Within LDA, Li$_{5}$SbO$_{5}$ (C2/m, monoclinic) (in the Li$_{5}$BiO$_{5}$ lattice) (remark: doubtful) is found to have a hole mass (harmonic mean over directions) of 2.268 m_e.
Cd$_{2}$Nb$_{2}$O$_{7}$ (cadmium pyroniobate) (C2/m, monoclinic) was studied in MACE-MPA-0 (machine-learned potential) (remark: without LO-TO splitting), where its top optical phonon equals 737 cm-1.
Within PET-OMAD-S (machine-learned potential), Zr3Sb4 (I4/mmm) is found to have a shear modulus (Hill average) of 58.43 GPa, a Young's modulus (Hill average) of 142.2 GPa, an elastic constant C11 of 140.6 GPa, an elastic constant C12 of 87.10 GPa, an elastic constant C13 of 38.96 GPa and an elastic constant C33 of 146.6 GPa.
VNi2Te6 (C2/m) was studied in r2SCAN+D3(BJ), where its net moment equals 0.21 μB/atom.
SiBi$_{4}$Te$_{7}$ (P$\bar{3}$m1, trigonal) (-1.5% biaxial strain parallel to (0001)) was studied in LDA, where its computed smallest direct gap equals 0.563 eV.
In the lab, SiO2 (amorphous) shows an electron mass of 0.5 m_e (film, tunnelling effective mass, thermally grown thin oxide, Fowler-Nordheim tunnelling). SiO$_{2}$ (silica) (C2/m, monoclinic) was studied in SOGGA, where its mean electron mass equals 0.43 m_e.
Hg$_{3}$Cu$_{7}$ (C2/m, monoclinic) (+3% uniaxial deformation along [001]) was studied in vdW-DF, where its density of states within about 0.2 eV of the Fermi level equals 0.267 states/eV per atom.
ScAuS$_{2}$ (R$\bar{3}$m, rhombohedral) was studied in HSE06, where its mean electron mass equals 0.62 m_e.